First-principles data

Mg$_{4}$V$_{2}$O$_{9}$ (P$\bar{3}$c1) | r²SCAN+U | volume: 10 Å^3/atom
MnFeGe$_{2}$(10$\bar{1}$) surface (P2$_{1}$) | DFT-r2SCAN | work function Φ: 4.7 eV
GeTe$_{2}$ (I$\bar{4}$2d) | rev-vdW-DF2 | ΔE$_{f}$: 0.0 eV per atom
AgGe (I4/mmm) | DFT-r2SCAN | volume: 25 Å^3/atom
GeS (Cmcm), scheme: MBD-FI, parts: layers | HSE06+TS (on r²SCAN+rVV10's structures) | exfoliation energy from HSE06 with the Tkatchenko–Scheffler correction: 29.8 meV/Å^2
Bi$_{2}$NiO$_{6}$ (P4$_{2}$/mnm) | r²SCANh | calculated minimum direct band gap: 0.47 eV | density ρ: 8.53 g/cm3 | formation energy ΔE$_{cp}$ relative to the most competing phases: 42 meV/atom
K$_{6}$Li$_{2}$MnMo$_{6}$O$_{24}$·12H$_{2}$O (R$\bar{3}$m) | r²SCAN+U+rVV10 | shear modulus G: 9 GPa | Young's modulus (Y): 24 GPa
Hf$_{3}$Co$_{2}$Si$_{3}$ (Cmcm), no spin | DFT-r2SCAN | calculated bandgap energy: 0.0 eV